First-principles data

HSE06+D3(BJ) gives TiHfSe2Te2 (Pm, monoclinic) (ε_biax = +0.5% in the (100) plane) a near-Fermi-level density of states (DOS, window half-width ≈ 0.2 eV) of 0.177 states/eV per atom, an energy difference ΔE with respect to the unstrained lattice of 0.527 meV atom⁻¹ and a mean in-plane normal stress in the tension-positive convention of 0.630 GPa. PBEsol+SOC gives Al3PdTi2 (R-3m, rhombohedral) a near-Fermi-level density of states (DOS, window half-width ≈ 0.2 eV) of 0.888 states/eV per atom, a maximum local spin moment of 0.555 Bohr magnetons and a highest atom-resolved orbital moment m_L in absolute value of 0.004 Bohr magnetons. DFT (r2SCAN) predicts that Ti3Rh2Ag (P4/mmm) (remark: doubtful) has a near-Fermi-level density of states (DOS, window half-width ≈ 0.2 eV) of 0.801 states/eV per atom. LAK predicts that InAuMg (F-43m, cubic) (lattice fixed to that of MgPtIn) has a near-Fermi-level density of states (DOS, window half-width ≈ 0.2 eV) of 0.369 states/eV per atom and a mean Fermi velocity ⟨v_F⟩ of 11.40 10⁵ m/s. DFT (r2SCAN) gives MnV2Ta (Immm, orthorhombic) a near-Fermi-level density of states (DOS, window half-width ≈ 0.2 eV) of 0.652 states/eV per atom and a mean Fermi velocity ⟨v_F⟩ of 4.280 10⁵ m/s. DFT (r2SCAN) gives SrMg3 (Fm-3m, cubic) a near-Fermi-level density of states (DOS, window half-width ≈ 0.2 eV) of 0.597 states/eV per atom, a mean Fermi velocity ⟨v_F⟩ of 5.752 10⁵ m/s, a direction-averaged Drude plasma frequency of 4.448 eV and a ρ_0λ averaged over transport directions of 17.02 10⁻¹⁶ Ω m². r2SCAN+rVV10 predicts that CrVB2 (Amm2, orthorhombic) (under 10 GPa) has a near-Fermi-level density of states (DOS, window half-width ≈ 0.2 eV) of 0.497 states/eV per atom and a mean Fermi velocity ⟨v_F⟩ of 3.820 10⁵ m/s. rev-vdW-DF2 predicts that MgAg2Zn3 (P6/mmm) (on the lattice of MgPd2Zn3) has a near-Fermi-level density of states (DOS, window half-width ≈ 0.2 eV) of 0.280 states/eV per atom. hybrid DFT (HSE06) gives AlSb (P6_3/mmc, hexagonal) (ε_biax = +2% in the (0001) plane) a near-Fermi-level density of states (DOS, window half-width ≈ 0.2 eV) of 0.282 states/eV per atom, a mean Fermi velocity ⟨v_F⟩ of 8.636 10⁵ m/s and a mean in-plane normal stress in the tension-positive convention of 1.333 GPa. DFT-PBEsol gives MoVSi2C4 (P3m1, trigonal) (lattice fixed to that of WMoSi2C4) a near-Fermi-level density of states (DOS, window half-width ≈ 0.2 eV) of 0.398 states/eV per atom. mBEEF gives Sn3Si4C3 (R3m, rhombohedral) a near-Fermi-level density of states (DOS, window half-width ≈ 0.2 eV) of 0.145 states/eV per atom. vdW-DF3-opt1 predicts that In2Te (C2/m, monoclinic) has a near-Fermi-level density of states (DOS, window half-width ≈ 0.2 eV) of 0.230 states/eV per atom. DFT (LDA) predicts that AlTiSr2O6 (Fm-3m, cubic) has a near-Fermi-level density of states (DOS, window half-width ≈ 0.2 eV) of 0.425 states/eV per atom. DFT (LDA) predicts that PdV5 (Cmmm, orthorhombic) has a near-Fermi-level density of states (DOS, window half-width ≈ 0.2 eV) of 0.927 states/eV per atom. WC gives AlBAsSb (R3m, rhombohedral) (under 8 GPa) a near-Fermi-level density of states (DOS, window half-width ≈ 0.2 eV) of 0.304 states/eV per atom and a mean Fermi velocity ⟨v_F⟩ of 9.645 10⁵ m/s. BEEF-vdW gives Al5In (P4/mmm, tetragonal) a near-Fermi-level density of states (DOS, window half-width ≈ 0.2 eV) of 0.450 states/eV per atom. BEEF-vdW predicts that MoZrHf2C4 (Pmmm, orthorhombic) (lattice fixed to that of Ti2ZrMoC4) has a near-Fermi-level density of states (DOS, window half-width ≈ 0.2 eV) of 0.348 states/eV per atom. r2SCAN+SOC gives Al2In3Zr3 (P-62m, hexagonal) (lattice fixed to that of Ti3In3Al2) a near-Fermi-level density of states (DOS, window half-width ≈ 0.2 eV) of 0.563 states/eV per atom. GFN1-xTB (tight binding) predicts that GeSi7C2 (R3m, rhombohedral) (ε_biax = -2% in the (0001) plane) has a near-Fermi-level density of states (DOS, window half-width ≈ 0.2 eV) of 0.098 states/eV per atom, an energy difference ΔE with respect to the unstrained lattice of 8.935 meV atom⁻¹ and a mean in-plane normal stress in the tension-positive convention of -3.898 GPa. hybrid DFT (HSE06) gives Pt2Si (I4/mmm, tetragonal) (under +3.6% shear between [110] and [001]) a near-Fermi-level density of states (DOS, window half-width ≈ 0.2 eV) of 0.204 states/eV per atom, a mean Fermi velocity ⟨v_F⟩ of 12.51 10⁵ m/s, an energy difference ΔE with respect to the unstrained lattice of 4.420 meV atom⁻¹ and a shear stress τ of 2.541 GPa. HLE17 gives TaSi3Ge4 (Pm) a near-Fermi-level density of states (DOS, window half-width ≈ 0.2 eV) of 0.516 states/eV per atom. DFT (r2SCAN) gives GaLa3Mg2 (Cmmm, orthorhombic) a near-Fermi-level density of states (DOS, window half-width ≈ 0.2 eV) of 0.965 states/eV per atom, a direction-averaged Drude plasma frequency of 2.502 eV and a ρ_0λ averaged over transport directions of 23.44 10⁻¹⁶ Ω m². vdW-DF-cx predicts that VTiTa2N4 (P4mm, tetragonal) has a near-Fermi-level density of states (DOS, window half-width ≈ 0.2 eV) of 0.536 states/eV per atom. LAK predicts that Al2NiPtTi2 (P-6m2, hexagonal) has a near-Fermi-level density of states (DOS, window half-width ≈ 0.2 eV) of 0.731 states/eV per atom. hybrid DFT (HSE06) gives Cu2NiMn (I-4m2, tetragonal) a near-Fermi-level density of states (DOS, window half-width ≈ 0.2 eV) of 0.257 states/eV per atom, a near-E_F spin polarization of -8.02 % and a maximum local spin moment of 4.209 Bohr magnetons. SCAN gives Ga2NAs (P3m1) (+0.5% biaxial strain in the (0001) plane) a near-Fermi-level density of states (DOS, window half-width ≈ 0.2 eV) of 0.118 states/eV per atom, an energy difference ΔE with respect to the unstrained lattice of 0.618 meV atom⁻¹ and a mean in-plane normal stress in the tension-positive convention of 0.837 GPa. rMS-RPBEl gives MoTa3 (P2/m, monoclinic) a near-Fermi-level density of states (DOS, window half-width ≈ 0.2 eV) of 1.031 states/eV per atom and a mean Fermi velocity ⟨v_F⟩ of 4.596 10⁵ m/s. DFT (r2SCAN) gives hexagonal diamond Sn (ε_biax = -0.5% in the (0001) plane) a near-Fermi-level density of states (DOS, window half-width ≈ 0.2 eV) of 0.025 states/eV per atom, an energy difference ΔE with respect to the unstrained lattice of 0.528 meV atom⁻¹ and a mean in-plane normal stress in the tension-positive convention of -0.503 GPa. r2SCAN+SOC gives MoTa5 (P4/mmm, tetragonal) a near-Fermi-level density of states (DOS, window half-width ≈ 0.2 eV) of 1.119 states/eV per atom. DFT (r2SCAN) gives GaCu2Sr (C2/m, monoclinic) a near-Fermi-level density of states (DOS, window half-width ≈ 0.2 eV) of 0.442 states/eV per atom and a mean Fermi velocity ⟨v_F⟩ of 6.666 10⁵ m/s. BEEF-vdW gives Zr3N (P6_322, hexagonal) a near-Fermi-level density of states (DOS, window half-width ≈ 0.2 eV) of 0.679 states/eV per atom. DFT (r2SCAN) predicts that ZnSiAs2 (R3m, rhombohedral) (under 1.5 GPa) has a near-Fermi-level density of states (DOS, window half-width ≈ 0.2 eV) of 0.098 states/eV per atom.